Computed values

At the PBE0@PBE level, the (001) surface of rock-salt AgCl (space group Fm-3m) (11.1 Å film) shows a valence band maximum below the vacuum level of 7.14 eV. When AgCl (Fm-3m) is measured, the ionisation energy is 6 eV (photoemission threshold).

According to rev-vdW-DF2, an ultrathin sheet of In2TeSe (space group No. 160) (layer count 1) (remark: doubtful) has a valence band maximum below the vacuum level of 5.42 eV.

At the PBE+D3(BJ) level, an ultrathin sheet of HfZr3Se8 (space group No. 164) (layer count 1) shows a valence band maximum below the vacuum level of 5.51 eV.

According to DFT (PBEsol), an ultrathin sheet of Mo3Te5Se (remark: doubtful) has a valence band maximum below the vacuum level of 4.90 eV.